Calculated properties

DFT-HSE06 run on Mn3B4 (Immm) finished: theoretical band gap = 0.00 eV; vs measured: band gap = 0 eV (metallic, no gap)
DFT-HSE06 run on HfFeNiSi2 (I-4m2), -0.8% uniaxial strain along [001] finished: theoretical band gap = 0.00 eV
HSE12s run on monoclinic BaBiO3 (C2/m), +2% biaxial strain in the (001) plane, other dimensions held finished: theoretical band gap = 1.00 eV
MS1 run on K3Sc2AlSb3H3 (R3) finished: theoretical band gap = 1.82 eV